* amorphous InGaZnO_x (In/Ga/Zn molar ratio 1/4/1), O atom (bonded to 2 Ga and 1 Zn; 2.50 Å from the defect) at interstitial H (charge -1; as H on metal; nearest metals Ga at 1.6 Å, Zn at 1.8 Å, Ga at 2.8 Å, Ga at 2.9 Å and In at 3.1 Å): r2SCAN (remark: such values missed their lab check; a learned potential made the glass; usually not the lowest form at this charge; includes a lasting rearrangement of the glass) ¹⁷O NMR quadrupolar coupling parameter C_Q 5.01 MHz, EFG asymmetry parameter η 0.42
* CH3CH2OH* → CH2CH2OH* + H* on Ir(111) precovered with 2.9 PF3/nm², 1.03 nm² cell: optB88-vdW//rev-vdW-DF2 (remark: not checked against measurements) energy of reaction with all species adsorbed separately -0.10 eV
* a Si dangling bond (backed by two Si and one O) near the interface of HfSiO4 on Si(001), 0.7 Å into the Si from interface 1, the upper (001) face of Si against HfSiO4, total charge 0, reaction: Si-H + HCl → Si-Cl + H2: HISS + transition-state theory with a kT/h prefactor (remark: one path at one site in one model; not checked against measurements) log10 k_f (k_f in s⁻¹, ZPE-corrected) at 125 °C 2.9, log10 k_f (k_f in s⁻¹, ZPE-corrected) at 400 °C 7.2
* amorphous InGaZnO_x (In/Ga/Zn molar ratio 1/3/2), In atom (bonded to 6 O; 3.57 Å from the defect) at an O vacancy (charge +2; the missing O was bonded to 2 Ga and 1 Zn; nearest metals Ga at 1.9 Å, Zn at 2.1 Å, Ga at 2.6 Å, Ga at 3.2 Å and Zn at 3.3 Å): r2SCAN (remark: not checked against measurements; a learned potential made the glass; without the cell's charged background, about 0.2 eV higher per unit of positive charge; with the core hole its sign may differ) initial-state ΔBE(In 1s) vs. the In mean in the defect-free film 0.06 eV, defect-induced initial-state shift in the In 1s binding energy of the same atom 0.13 eV